First-principles data

Task: estimate the r2SCAN result for tetragonal LiFe₂N₂ (P4̄m2, #115).
Answer: enthalpy of formation -0.09 eV/atom